Simulation summary

Compound  System  Functional  Remark  Harmonic wave number of the lowest-energy mode in the band [cm^-1]  Maximum harmonic wavenumber among the band's modes [cm^-1]  Harmonic vibrational frequency for an electric field normal to the surface [cm^-1]  Harmonic vibrational frequency (E ∥ surface) [cm^-1]
amorphous SiO2 with a surface OH density of 4.1 nm⁻²  band of the Si-O stretch of OH bonded to Si (3 modes per cell) at the reacting site before the step O-H* + SiMe3Cl → O-SiMe3* + HCl, lateral cell size 1.5 nm²  r2SCAN+rVV10  such values missed their lab check in r2SCAN+rVV10; one small patch, and a learned potential made the glass  933  978  965  946